AgCu2In [Ama2]; HSE06 (remark: doubtful: it includes the strain energy of another functional's geometry); energy of formation -0.01 eV per atom
cubic Ca$_{6}$GeO$_{8}$ [Fm$\bar{3}$m]; SevenNet-0+D3(BJ) (machine-learned potential); energy of formation -2.88 eV per atom
hexagonal Ti$_{6}$AgSb$_{2}$ [P$\bar{6}$2m]; optB86b-vdW; energy of formation -0.24 eV per atom
MgTaI4 [R-3m]; LDA (remark: doubtful: it includes the strain energy of another functional's geometry); energy of formation -0.81 eV per atom
monoclinic Cu$_{2}$ZnIn$_{2}$Se$_{4}$S [Cm]; r²SCAN; energy of formation -0.63 eV per atom
tetragonal TaPtNi$_{2}$ [I4/mmm]; MACE-MPA-0 (machine-learned potential); energy of formation -0.48 eV per atom
tetragonal ZnBe$_{4}$SSe$_{4}$ [I$\bar{4}$m2]; PBEsol; energy of formation -0.81 eV per atom
cubic SrLaZnIn [F$\bar{4}$3m]; MACE-MPA-0 (machine-learned potential); energy of formation -0.36 eV per atom